compound; space group; method; result
trigonal BiGaSbO6; P-31c, #163; DFT (r2SCAN); "O 2p electron count per atom (filled states) 5.0; occupied O 2p band center relative to the Fermi level -3.14 eV"
tetragonal K2PbNb2O7; I4/mmm, #139; DFT (r2SCAN); "Nb 4d electron count per atom (filled states) 2.5; occupied Nb 4d band center relative to the valence band maximum -3.80 eV; O 2p electron count per atom (filled states) 4.9; occupied O 2p band center relative to the valence band maximum -2.30 eV"
orthorhombic TlAgNpS3; Cmcm, #63; DFT (r2SCAN); "Np 5f electron count per atom (filled states) 4.0; occupied Np 5f band center relative to the valence band maximum -0.85 eV; S 3p electron count per atom (filled states) 4.6; occupied S 3p band center relative to the valence band maximum -2.39 eV"
AlB2-type BaGa2; P6/mmm, #191; DFT (r2SCAN); "Ba 5p electron count per atom (filled states) 6.0; occupied Ba 5p band center relative to the Fermi level -13.70 eV; Ga 4s electron count per atom (filled states) 1.2; occupied Ga 4s band center relative to the Fermi level -6.21 eV; Ga 4p electron count per atom (filled states) 2.6; occupied Ga 4p band center relative to the Fermi level -2.06 eV"
orthorhombic Sn3Bi2; Immm, #71; r2SCAN+rVV10; "Sn 5s electron count per atom (filled states) 1.7; occupied Sn 5s band center relative to the Fermi level -6.65 eV; Sn 5p electron count per atom (filled states) 2.3; occupied Sn 5p band center relative to the Fermi level -3.15 eV; Bi 6s electron count per atom (filled states) 1.8; occupied Bi 6s band center relative to the Fermi level -10.74 eV"
tetragonal La2NiCu3Ga4; P-4m2, #115; DFT (r2SCAN); "La 5d electron count per atom (filled states) 2.2; occupied La 5d band center relative to the Fermi level -2.42 eV; La 4f electron count per atom (filled states) 0.2; occupied La 4f band center relative to the Fermi level -1.71 eV; Ni 3d electron count per atom (filled states) 8.9; occupied Ni 3d band center relative to the Fermi level -1.70 eV"
H2SO5; Pbca; r2SCAN+rVV10; "H 1s electron count per atom (filled states) 0.4; occupied H 1s band center relative to the valence band maximum -7.60 eV; S 3p electron count per atom (filled states) 1.3; occupied S 3p band center relative to the valence band maximum -6.11 eV; O 2p electron count per atom (filled states) 4.6; occupied O 2p band center relative to the valence band maximum -3.11 eV"
tetragonal Ti2FeRh9; P4/mmm, #123; DFT (r2SCAN); "Ti 3d electron count per atom (filled states) 2.7; occupied Ti 3d band center relative to the Fermi level -2.45 eV; Fe 3d electron count per atom (filled states) 6.4; occupied Fe 3d band center relative to the Fermi level -3.57 eV; Rh 4d electron count per atom (filled states) 8.2; occupied Rh 4d band center relative to the Fermi level -2.87 eV"
Ba3LaBi2O9; P-3m1; DFT (r2SCAN); "Bi 6s electron count per atom (filled states) 1.2; occupied Bi 6s band center relative to the Fermi level -9.57 eV; Bi 6p electron count per atom (filled states) 1.2; occupied Bi 6p band center relative to the Fermi level -5.15 eV; O 2p electron count per atom (filled states) 5.0; occupied O 2p band center relative to the Fermi level -3.22 eV"
hexagonal Ni2SbTe; P-6m2, #187; DFT (r2SCAN); "Ni 3d electron count per atom (filled states) 8.9; occupied Ni 3d band center relative to the Fermi level -2.11 eV; Sb 5s electron count per atom (filled states) 1.8; occupied Sb 5s band center relative to the Fermi level -9.88 eV; Sb 5p electron count per atom (filled states) 3.4; occupied Sb 5p band center relative to the Fermi level -4.07 eV"
monoclinic LaMn10Si2; C2, #5; DFT (r2SCAN); "La 5d electron count per atom (filled states) 2.8; occupied La 5d band center relative to the Fermi level -2.48 eV; La 4f electron count per atom (filled states) 0.2; occupied La 4f band center relative to the Fermi level -1.78 eV; Mn 3d electron count per atom (filled states) 5.7; occupied Mn 3d band center relative to the Fermi level -2.91 eV"
tetragonal Ir2ZnIn; P4/mmm, #123; DFT (r2SCAN); "Ir 5d electron count per atom (filled states) 8.3; occupied Ir 5d band center relative to the Fermi level -2.47 eV; Zn 3d electron count per atom (filled states) 10; occupied Zn 3d band center relative to the Fermi level -7.00 eV; In 5s electron count per atom (filled states) 1.0; occupied In 5s band center relative to the Fermi level -7.11 eV"
orthorhombic Sc4IrAl3; Pmmm, #47; DFT (r2SCAN); "Sc 3d electron count per atom (filled states) 1.9; occupied Sc 3d band center relative to the Fermi level -2.23 eV; Ir 5d electron count per atom (filled states) 8.0; occupied Ir 5d band center relative to the Fermi level -3.11 eV; Al 3p electron count per atom (filled states) 2.4; occupied Al 3p band center relative to the Fermi level -2.76 eV"
MgGe(PO4)2; C2/m; DFT (r2SCAN); "Ge 4s electron count per atom (filled states) 0.6; occupied Ge 4s band center relative to the valence band maximum -9.90 eV; Ge 4p electron count per atom (filled states) 1.0; occupied Ge 4p band center relative to the valence band maximum -6.92 eV; P 3p electron count per atom (filled states) 1.1; occupied P 3p band center relative to the valence band maximum -5.67 eV"
orthorhombic SrAg2F4; Cmmm, #65; DFT (r2SCAN); "Ag 4d electron count per atom (filled states) 9.9; occupied Ag 4d band center relative to the valence band maximum -1.21 eV; F 2p electron count per atom (filled states) 5.7; occupied F 2p band center relative to the valence band maximum -3.49 eV"
hexagonal La3IrIn3Sn2; P-62m, #189; DFT (r2SCAN); "Sn 5p electron count per atom (filled states) 2.8; occupied Sn 5p band center relative to the Fermi level -2.32 eV"
tetragonal GdYCr2O8; I-4m2, #119; r2SCAN+U; "Gd 5d electron count per atom (filled states) 1.1; occupied Gd 5d band center relative to the valence band maximum -4.71 eV; Gd 4f electron count per atom (filled states) 7.0; occupied Gd 4f band center relative to the valence band maximum -3.99 eV; Y 4d electron count per atom (filled states) 1.1; occupied Y 4d band center relative to the valence band maximum -4.75 eV"
BaMnAsO6; P312; r2SCAN+U; "Ba 5p electron count per atom (filled states) 5.9; occupied Ba 5p band center relative to the Fermi level -10.16 eV; Mn 3d electron count per atom (filled states) 4.8; occupied Mn 3d band center relative to the Fermi level -3.71 eV; As 4s electron count per atom (filled states) 0.6; occupied As 4s band center relative to the Fermi level -8.70 eV"
tetragonal Ba2NiTe2F2; P-4m2, #115; DFT (r2SCAN); "Te 5p electron count per atom (filled states) 4.8; occupied Te 5p band center relative to the Fermi level -2.43 eV; F 2p electron count per atom (filled states) 5.7; occupied F 2p band center relative to the Fermi level -5.49 eV"
Rh2O3; Pbcn; DFT (r2SCAN); "Rh 4d electron count per atom (filled states) 7.3; occupied Rh 4d band center relative to the valence band maximum -2.55 eV; O 2p electron count per atom (filled states) 4.8; occupied O 2p band center relative to the valence band maximum -5.24 eV"
tetragonal YPtIn6; P4/mmm, #123; DFT (r2SCAN); "In 5p electron count per atom (filled states) 2.1; occupied In 5p band center relative to the Fermi level -3.71 eV"
rhombohedral MnGa; R-3m, #166; DFT (r2SCAN); "Mn 3d electron count per atom (filled states) 5.7; occupied Mn 3d band center relative to the Fermi level -2.53 eV; Ga 4s electron count per atom (filled states) 1.2; occupied Ga 4s band center relative to the Fermi level -6.64 eV; Ga 4p electron count per atom (filled states) 2.4; occupied Ga 4p band center relative to the Fermi level -3.80 eV"
monoclinic Tl3ZrBr6; P21/c, #14; r2SCAN+rVV10; "Tl 6s electron count per atom (filled states) 1.9; occupied Tl 6s band center relative to the valence band maximum -5.97 eV; Tl 6p electron count per atom (filled states) 0.8; Zr 4d electron count per atom (filled states) 2.7; Br 4p electron count per atom (filled states) 5.4; occupied Br 4p band center relative to the valence band maximum -4.35 eV"
Ti3VFe8; R3m; DFT (r2SCAN); "Ti 3d electron count per atom (filled states) 2.9; occupied Ti 3d band center relative to the Fermi level -2.11 eV; V 3d electron count per atom (filled states) 3.8; occupied V 3d band center relative to the Fermi level -2.19 eV; Fe 3d electron count per atom (filled states) 6.8; occupied Fe 3d band center relative to the Fermi level -2.71 eV"
ZrSn(PO4)2; C2/m; DFT (r2SCAN); "P 3p electron count per atom (filled states) 1.0; occupied P 3p band center relative to the valence band maximum -5.63 eV; O 2p electron count per atom (filled states) 5.0; occupied O 2p band center relative to the valence band maximum -3.42 eV"
triclinic CsHg2MnI8; P-1, #2; r2SCAN+U+rVV10; "Cs 5p electron count per atom (filled states) 6.0; occupied Cs 5p band center relative to the Fermi level -7.56 eV; Hg 5d electron count per atom (filled states) 10; occupied Hg 5d band center relative to the Fermi level -6.33 eV; Mn 3d electron count per atom (filled states) 5.3; occupied Mn 3d band center relative to the Fermi level -4.01 eV"
monoclinic K3TlNp2Te6; C2/m, #12; r2SCAN+rVV10; "Np 5f electron count per atom (filled states) 4.0; occupied Np 5f band center relative to the Fermi level -0.85 eV; Te 5s electron count per atom (filled states) 1.7; occupied Te 5s band center relative to the Fermi level -10.15 eV; Te 5p electron count per atom (filled states) 4.6; occupied Te 5p band center relative to the Fermi level -1.68 eV"
A15 Nb3Ge; Pm-3n; DFT (r2SCAN); "Nb 4d electron count per atom (filled states) 4.3; occupied Nb 4d band center relative to the Fermi level -1.90 eV; Ge 4s electron count per atom (filled states) 1.2; occupied Ge 4s band center relative to the Fermi level -9.26 eV; Ge 4p electron count per atom (filled states) 2.9; occupied Ge 4p band center relative to the Fermi level -3.33 eV"
orthorhombic KAuS; Cmcm, #63; r2SCAN+rVV10; "K 3p electron count per atom (filled states) 6.0; occupied K 3p band center relative to the valence band maximum -13.73 eV; Au 5d electron count per atom (filled states) 9.6; occupied Au 5d band center relative to the valence band maximum -3.44 eV; S 3p electron count per atom (filled states) 5.0; occupied S 3p band center relative to the valence band maximum -2.65 eV"
Ba3PbBi6Se13; P21/m; r2SCAN+rVV10; "Ba 5p electron count per atom (filled states) 6.0; occupied Ba 5p band center relative to the valence band maximum -12.63 eV; Pb 6s electron count per atom (filled states) 2.0; occupied Pb 6s band center relative to the valence band maximum -6.92 eV; Pb 6p electron count per atom (filled states) 1.6; Bi 6s electron count per atom (filled states) 2.0"
MgTiZn3; P-1; DFT (r2SCAN); "Ti 3d electron count per atom (filled states) 3.3; occupied Ti 3d band center relative to the Fermi level -1.52 eV; Zn 3d electron count per atom (filled states) 10; occupied Zn 3d band center relative to the Fermi level -7.74 eV"
monoclinic TlTaBr6; C2/c, #15; r2SCAN+rVV10; "Tl 6s electron count per atom (filled states) 2.0; occupied Tl 6s band center relative to the valence band maximum -3.17 eV; Tl 6p electron count per atom (filled states) 0.8; Ta 5d electron count per atom (filled states) 3.4; Br 4p electron count per atom (filled states) 5.2; occupied Br 4p band center relative to the valence band maximum -1.77 eV"